Calculated properties

According to r2SCAN, barium gold germanide (Ba2Au5Ge2) [P4/mmm, #123] has a colour CIELAB (L*) of 74, a colour CIELAB (a*) of 1, a colour CIELAB (b*) of 17 and a colour CIELAB (C*) of 17.

At the HSE06 level, lead manganese sulfide (Pb5MnS6) [C2/m, #12] shows a theoretical band gap of 1.4 eV.

At the r2SCAN+U level, Ca2Mo3O8 [P-1] shows a net magnetic moment of 0.2 μB per atom.

At the r2SCAN level, lutetium titanate (Lu2Ti2O7) [C2/m, #12] shows a r2SCAN gap without the coupling of 4.13 eV.

According to r2SCAN, scandium tin carbide (Sc9Sn3C2) [P-3m1, #164] has a field gradient Vzz (C) of -0.02 ×10²¹ V/m².

At the r2SCAN level, LaTaAsO [P4/nmm] shows a width of hyperbolic range of 0.45 eV and a mean interband ε2 from 800 to 2500 nm of 1.5.

According to r2SCAN, Sr2RhCuAl4 intermetallic [Amm2, #38] has a colour CIELAB (L*) of 73, a colour CIELAB (a*) of 12, a colour CIELAB (b*) of 3 and a colour CIELAB (C*) of 12.

At the r2SCAN level, actinium cobalt hydride (AcCoH6) [R-3m, #166] shows an energy above hull of 0.0 meV/atom, a cohesive energy of 3.27 eV/atom, a density of 6.54 g/cm³ and a formation energy with spin-orbit coupling of -0.489 eV/atom.

According to r2SCAN+rVV10, Na4Br3Cl [Pm-3m] has a nearest neighbours (Na–Br) of 2.91 Å and a nearest neighbours (Na–Cl) of 2.91 Å.

According to r2SCAN, HfPt2Au intermetallic [P4/mmm, #123] has a unscreened plasma energy of free electrons of 5.00 eV, a least unscreened plasma energy over polarisations of 3.72 eV, an interband onset of 0.45 eV, a sunlight absorbed by an opaque piece of 50 %, a daylight through a 10 nm film of 19 % and a width of hyperbolic range of 0.00 eV.

According to r2SCAN, LaLiSbH [P4/nmm, #129] has a mean Bader charge (Li) of 0.86 e, a mean Bader charge (La) of 1.66 e, a mean Bader charge (Sb) of -1.85 e and a mean Bader charge (H) of -0.67 e.

According to r2SCAN+rVV10, C16H14CdN2O6 [C2/c, #15] has a mean Bader charge (N) of -1.34 e, a mean Bader charge (H) of 0.25 e, a mean Bader charge (Cd) of 1.37 e, a mean Bader charge (C) of 0.34 e and a mean Bader charge (O) of -1.26 e.

At the r2SCAN level, Mg2As2O7·2H2O [P21/c, #14] shows an electrons per atom (filled shells, H 1s) of 0.4, a band centre from the valence band top (filled shells, H 1s) of -6.34 eV, an electrons per atom (filled shells, As 4s) of 0.5, a band centre from the valence band top (filled shells, As 4s) of -8.25 eV, an electrons per atom (filled shells, As 4p) of 1.2 and a band centre from the valence band top (filled shells, As 4p) of -4.38 eV.

According to r2SCAN, scandium zirconium copper silicide (ScZr2Cu4Si4) [Immm, #71] has an absorption of a small sphere in water (400 to 700 nm) of 11 μm²/μm³ and an absorption of a small sphere in water (700 to 1350 nm) of 4.7 μm²/μm³.

According to r2SCAN, iridium-193 Mössbauer spectra of Sc4MgIr2Cu intermetallic [R-3m, #166] has an isomer shift against Ir metal (Ir) of 1.91 mm/s.

According to r2SCAN+rVV10, C3H3AgN2 [Pbca] has a hole mass (along a) of 2.8 m_e and a hole mass (along b) of 3.0 m_e.

At the r2SCAN level, Mn2Fe3 intermetallic [P4/mmm, #123] shows a unscreened plasma energy of free electrons of 2.63 eV, a least unscreened plasma energy over polarisations of 2.35 eV, a lowest plasmon of 10.97 eV, a plasmonic quality −ε1/ε2 at 633 nm of 0.12, a sunlight absorbed by an opaque piece of 37 % and a daylight through a 10 nm film of 16 %.

At the r2SCAN+rVV10 level, CsRb3I4 [Cmmm] shows a formation energy of -1.7 eV per atom.

According to r2SCAN+U, 2H-barium manganite [P63/mmc, #194] has a gap slope with pressure of 14.6 meV/GPa, a theoretical gap slope with log volume of -1.34 eV, a theoretical least direct gap slope with log volume of -1.34 eV, a log moment slope with log volume of 0.30 and a hydrostatic bulk modulus of 91.8 GPa.

According to r2SCAN+U, MnRbP2O7 [P21/c, #14] has a mean Bader basin volume (Rb) of 25.5 Å³, a mean Bader basin volume (Mn) of 7.9 Å³, a mean Bader basin volume (P) of 2.9 Å³ and a mean Bader basin volume (O) of 15.6 Å³.

According to r2SCAN+rVV10, Gd2O2IBr [P4mm, #99] has a mean electron effective mass of 5.00 electron masses.

According to r2SCAN, strontium tantalum sulfide (SrTaS3) [Pnma, #62] has an electrons per atom (filled shells, Ta 5d) of 3.7, an electrons per atom (filled shells, S 3p) of 4.8 and a band centre from the Fermi level (filled shells, S 3p) of -3.94 eV.

According to r2SCAN, Cs2PoF6 [P-3m1, #164] has a hole mass (in the ab plane) of 13 m_e.

According to r2SCAN, U2Ru3Be intermetallic [R-3m, #166] has a formation energy of -0.3 eV per atom.

According to r2SCAN, Ta2Ru3Ga [P4/mmm] has a states at Fermi level with spin-orbit coupling of 0.59 per eV per atom.

At the r2SCAN+U level, potassium calcium molybdenum fluoride (KCaMoF6) [P-31c, #163] shows a magnetisation of 0.22 T.

At the r2SCAN+rVV10 level, C10H10Cl2N2 [C2/c] shows a mean Bader charge (C) of 0.20 e, a mean Bader charge (H) of 0.23 e, a mean Bader charge (N) of -1.36 e and a mean Bader charge (Cl) of -0.79 e.

According to r2SCAN, MgAg6Ge [P4/mmm] has a colour CIELAB (L*) of 91, a colour CIELAB (a*) of -3, a colour CIELAB (b*) of 16 and a colour CIELAB (C*) of 17.

At the r2SCAN level, Sc2Mo4Al3C3 [C2/c] shows a field gradient Vzz (Sc) of 1.41 ×10²¹ V/m², a field gradient's asymmetry (Sc) of 0.87, a quadrupole coupling size (Sc) of 7.51 MHz and a highest NQR line (Sc) of 1.48 MHz.

According to r2SCAN, YMg9Ag3 intermetallic [C2/m, #12] has a field gradient Vzz (Y) of -1.08 ×10²¹ V/m² and a field gradient's asymmetry (Y) of 0.03.

According to r2SCAN, NaLiInF5 [C2/c] has a mean electron effective mass of 0.67 electron masses.

According to r2SCAN+rVV10, lanthanum titanium antimonide (LaTiSb3) [Pbcm, #57] has a quadrupole coupling size (Ti) of 19.6 MHz and a highest NQR line (Ti) of 4.20 MHz.